Computed values

amorphous Si3N4, surface groups: 4.3 NH2/nm² + 4.3 NH/nm², reaction N-H* + Hf(NMe2)4 → N-Hf(NMe2)3* + HNMe2 (Hf(NMe2)4 = tetrakis(dimethylamido)hafnium) at a full inhibitor layer of butyltrihydroxysilane (bound by Si(nBu)(OH)3 + NH2* → SiC4H11O3* + NH3; 3.4 per nm²), in-plane cell area 1.16 nm²
functional: rev-vdW-DF2//r²SCAN+rVV10
remark: not checked against measurements; from a constrained structure, not a true saddle; its edge-sharing tetrahedra may be unusually reactive; one patch of a glass that a learned potential made; the slab has a lower form
transition-state energy (relative to the separated reactants): 6.53 eV
activation barrier (from the adsorbed state): 7.20 eV
shift of the transition-state energy by the inhibitor (inhibited less uninhibited surface, each at its best site): 7.16 eV

a-HfO2 (6.7 OH/nm²), reaction HfCp(NMe2)3 → Hf(C5H5)(NMe2)2* + NMe2* (HfCp(NMe2)3 = (cyclopentadienyl)tris(dimethylamido)hafnium), 10 Pa gas pressure, 1.19 nm² cell
functional: transition-state theory on HSE06-D3(BJ)//r²SCAN+rVV10
remark: r2SCAN+rVV10 missed its lab check on sticking probabilities; a higher saddle may lie on the way; includes a rearrangement of the surface; no saddle was found; one patch of a glass that a learned potential made; the path is probably at a poor site; the product can fall back, so it assumes a further step that takes 1 s; with estimated vibrations
log10 of the net rate per site in s⁻¹, ignoring competing reactions (150 °C): -1.4
log10 of the net rate per site in s⁻¹, ignoring competing reactions (250 °C): -4.4
log10 of the net rate per site in s⁻¹, ignoring competing reactions (350 °C): -7.0
log10 of the net rate per site in s⁻¹, ignoring competing reactions (450 °C): -8.8

methylated a-SiO2 slab modeling SiOCH, bearing 2.8 Si-CH3 groups and 1.4 OH groups per nm², reaction [C4H9O3P]H* + Ru(EtCp)(dmpd) → [C4H9O3P]Ru(EtCp)* + Hdmpd (Ru(EtCp)(dmpd) = (2,4-dimethylpentadienyl)(ethylcyclopentadienyl)ruthenium) at a full inhibitor layer of butylphosphonic acid (bound by BuPO3H2 + OH* → PC4H10O3* + H2O; 0.7 per nm²), 10 Pa gas pressure, 1.45 nm² cell
functional: transition-state theory on ωB97M-V//r²SCAN+rVV10
remark: not checked against measurements; from a constrained structure, not a true saddle; one patch of a glass that a learned potential made; the slab may have a lower form; the top may be a constrained point on the way into the layer; with estimated vibrations
Arrhenius activation energy of the reaction from the adsorbed state (250 °C): 1.75 eV
log10 of the rate constant of the reaction from the adsorbed state in s⁻¹ (250 °C): -3.1
log10 of the reverse rate constant in s⁻¹ (250 °C): 3.0
log10 of the reaction probability per collision (250 °C): -13.9

2H-WSe2, complex of a H interstitial and a H interstitial, 2H polytype, at the measured lattice, charge 0, atom: W with 6 Se at 2.50 to 2.53 Å, 4.9 Å from the defect
functional: r²SCAN ΔSCF
remark: such values missed their lab check, which had only other elements
core-level W 4f binding-energy shift (relative to the perfect crystal): -0.03 eV
initial-state part of the W 4f shift (relative to the perfect crystal): -0.03 eV
final-state (screening) part of the W 4f shift (relative to the perfect crystal): 0.00 eV

gaseous MoO2Cl2⁺, doublet, cation of: dichlorodioxomolybdenum
functional: ωB97X-D3(BJ)
Hirshfeld charge on the Mo atom: 1.02 e
least positive Hirshfeld charge on one O atom: -0.12 e
most positive Hirshfeld charge on one O atom: -0.03 e
Hirshfeld charge on each Cl atom: 0.06 e
Hirshfeld spin population on the Mo atom: -0.12
lowest Hirshfeld spin population on one O atom: 0.25

hexagonal SiC (P6_3mc), tellurium occupying the silicon site at a fault with the (4,1) stacking sequence on the (0001) plane, 4H stacking, Zhdanov indices ordered towards the Si face, total charge 0 e
functional: r²SCAN (VASP)
relaxation volume (far from the fault): 11.1 Å³

Ru(0001) with a terrace Cl density of 4.0 per nm², etch step *RuCl3 + *Cl → RuCl4(g) (the Ru is an adatom, and takes Cl from the terrace), 1.01 nm² slab cell
functional: r²SCAN+rVV10
remark: a structure isn't fully relaxed; the open-shell product is less sure
zero-point correction to the reaction energy (to the separated products): -0.03 eV

InGaZnO4 with an amorphous structure, Zn atom (bonded to 4 O; 3.71 Å from the defect) at an O vacancy holding two H (charge +2; as one H on metal and a hydroxyl; the missing O was bonded to 3 In and 1 Ga; nearest metals In at 2.1 Å, In at 2.2 Å, Ga at 2.3 Å, In at 2.4 Å and Ga at 3.4 Å)
functional: HSE06 on r²SCAN geometries
remark: such values missed their lab check; a learned potential made the glass
quadrupole coupling C_Q of ⁶⁷Zn: 16.8 MHz

diamond cubic Si, complex of substitutional B and substitutional Zn, most stable configuration of each charge state
functional: DD-r²SCAN
lowest principal value of the elastic dipole (positive if it expands the crystal) (charge -1, Fermi level at the valence band top): -8.5 eV
middle principal value of the elastic dipole (positive if it expands the crystal) (charge -1, Fermi level at the valence band top): -3.4 eV
highest principal value of the elastic dipole (positive if it expands the crystal) (charge -1, Fermi level at the valence band top): -3.4 eV

pair of neutral La and Ta atoms in vacuum, lowest electronic state identified
functional: scalar-relativistic r²SCAN
highest occupied orbital energy (1.5 Å apart): -3.68 eV
highest occupied orbital energy (1.6 Å apart): -3.55 eV
highest occupied orbital energy (1.8 Å apart): -2.99 eV
highest occupied orbital energy (2 Å apart): -3.11 eV
highest occupied orbital energy (2.2 Å apart): -3.32 eV

surface reaction CH2CHCH2_ads → CH2CHCH_ads + H_ads on single-crystal Rh(211)
functional: r²SCAN+rVV10//rev-vdW-DF2
remark: the same calculation in rev-vdW-DF2 missed its lab check; the slab's lower magnetic state isn't used
activation barrier from the adsorbed reactant: 0.68 eV

the reaction SiBrCl3* → SiBrCl2* + Cl* on Si-terminated TaSi2(10-12)
functional: rev-vdW-DF2
remark: this method missed its lab check
activation barrier from the adsorbed reactant: 0.46 eV
energy of the transition state relative to the gas-phase reactant: 0.01 eV

single gas-phase pair of neutral Mo atoms, lowest-lying state found, unrestricted orbitals
functional: scalar-relativistic Hartree-Fock
remark: unlike r2SCAN's
net number of unpaired spins (0.45 Å apart): 4
net number of unpaired spins (0.6 Å apart): 0.00
net number of unpaired spins (0.7 Å apart): 0.00

Ti single atom + V_S(top) + V_S(bottom), same column, in free-standing 1H-MoS2 monolayer
functional: r²SCAN+rVV10
remark: this method missed its lab check
binding energy (at its deepest site, against the free atom, positive if bound): 4.83 eV
energy relative to the free atom (at the transition state for passing through): -1.09 eV
energy relative to bulk Ti (at its deepest site): 0.05 eV
energy relative to bulk Ti (at the transition state for passing through): 3.78 eV
energy relative to an adatom on the pristine sheet (at its deepest site): -2.39 eV
energy relative to an adatom on the pristine sheet (at the transition state for passing through): 1.35 eV

amorphous In-Zn oxide (In:Zn = 1:3), Zn atom (neighbours O at 1.79, 1.92 and 1.98 Å; nearest metal Zn at 2.58 Å; 2.53 Å from the defect) at an O vacancy (charge +2; the missing O was bonded to 4 Zn; nearest metals Zn at 2.4 Å, Zn at 2.5 Å, Zn at 2.5 Å, Zn at 2.6 Å and Zn at 2.8 Å)
functional: HSE06 on r²SCAN geometries
remark: such values missed their lab check; a learned potential made the glass
quadrupole coupling C_Q of ⁶⁷Zn: 51.2 MHz
field-gradient asymmetry η: 0.80

the reaction Sc(Me-amd)Cp2(g) + Al(N(CH3)2)3(g) → ScAl(s) + 3 CH3NCH2(g) + 6 C2H2(g) + 2 HCN(g) + 4 H2(g), Me-amd: N,N'-dimethylacetamidinate
functional: r²SCAN+rVV10//rev-vdW-DF2
remark: this method missed its lab check, putting depositions too far uphill
electronic reaction energy: 26.12 eV
reaction free energy with each gas at 1 bar (200 °C): 14.85 eV
reaction free energy with each gas at 1 bar (300 °C): 12.87 eV
reaction free energy with each gas at 1 bar (400 °C): 10.87 eV